- Cl2FTi in Immm: r²SCAN+U average volume per atom 21.4 A^3/atom
- CoFe2V in F-43m: r²SCAN D_calc 7.81 g/cc, energy above the lowest-energy combination of other phases 70 meV per atom, energy of cohesion 4.78 eV per atom, density of states at the Fermi level 0.55 per eV per atom
- CsPTeO6 in P312: r²SCAN+rVV10 heat of formation -1.72 eV per atom
- Sr2CoO3 in C2/m: r²SCAN+U calculated band gap 1.92 eV
- tetragonal yttrium oxychloride in P4/nmm: G₀W₀@r²SCAN (with r²SCAN's spin-orbit coupling added) calculated direct QP gap (G₀W₀+SOC) 7.18 eV, lowest direct bandgap relative to the fundamental bandgap (one-shot GW with spin-orbit interaction) 0.03 eV
- Bi2Li3Mn in I-42d: r²SCAN+rVV10 average volume per atom 23.8 A^3/atom
- TlYTe2 in R-3m: r²SCAN calculated band gap 0.94 eV
- F7Ni2 in Imma: r²SCAN+U D_calc 3.81 g/cc, energy above the lowest-energy combination of other phases 63 meV per atom, density of states at the Fermi level 0.55 per eV per atom
- Se2TeY2 in C2/m: HSE06 heat of formation -1.99 eV per atom
- Li3PS4 (lithium thiophosphate) in I-43m: PBE calculated direct band gap 1.91 eV
- BiCaIMg in P-3m1: r²SCAN+rVV10 heat of formation -1.12 eV per atom
- Hg3Te2I2 in I213: HSE06+D3 heat of formation -0.29 eV per atom
- Ag2BaO4 in Fmmm: r²SCAN average volume per atom 17.3 A^3/atom
- Al3LiN6Sr4 in Im-3m: r²SCAN average volume per atom 18.0 A^3/atom
- Cs2F6MnZn in Fm-3m: r²SCAN shear modulus of elasticity 36 GPa, E 92 GPa
- Br2Cl2Cs2Ge in I4/mmm: HSE06 calculated band gap 1.76 eV
- Co2F7 in Cmcm: r²SCAN+U average volume per atom 12.7 A^3/atom
- tetragonal MnCuAs in P4/nmm: r²SCAN+rVV10 net magnetic moment μ 0.00 Bohr magnetons per atom
- EuB2O4 in Aea2: r²SCAN calculated volume deformation potential a_V of the bandgap -1.89 eV, pressure derivative of the band gap 30.7 meV per GPa, calculated change in the minimum direct gap per unit volumetric strain -1.89 eV, magnetic moment increase Δμ/μ under 1% tensile volumetric strain 0.00 %
- B2O5Si in P1: r²SCAN calculated band gap 6.81 eV
- CoNb4P in P4/mcc: r²SCAN calculated band gap 0.00 eV
- BaGaHSn in P3m1: r²SCAN net magnetic moment μ 0.00 Bohr magnetons per atom
- Be2DyRh2 in P-3m1: PBE (remark: 4f moments left out) net magnetic moment μ 0.00 Bohr magnetons per atom
- CoTeSe in P21/c: r²SCAN heat of formation -0.24 eV per atom
- Hf3TeSe2S3 in Cmc21: r²SCAN+rVV10 D_calc 6.58 g/cc, energy above the lowest-energy combination of other phases 16 meV per atom, energy of cohesion 5.70 eV per atom
- C4Cl2S4 in P1: HSE06 calculated direct band gap 1.25 eV
- Ag3O5Re in R-3: r²SCAN net magnetic moment μ 0.00 Bohr magnetons per atom
- gamma′-Co3Ti: r²SCAN bulk modulus B 201 GPa
- NbNi3 in Pmmn: r²SCAN D_calc 9.28 g/cc, energy above the lowest-energy combination of other phases -79 meV per atom, energy of cohesion 5.38 eV per atom, density of states at the Fermi level 0.63 per eV per atom
- AsCs2FeO5 in Ama2: r²SCAN+U maximum local magnetic moment 3.68 μ_B, J_s 0.00 T, energy of the lowest non-ferromagnetic order relative to the ferromagnetic state -218 meV per magnetic atom
- Nb3Co2Ga in Fd-3m: r²SCAN average volume per atom 14.9 A^3/atom
- AuCa2Sb in Fm-3m: r²SCAN+rVV10 D_calc 6.42 g/cc, energy above the lowest-energy combination of other phases 27 meV per atom, energy of cohesion 3.77 eV per atom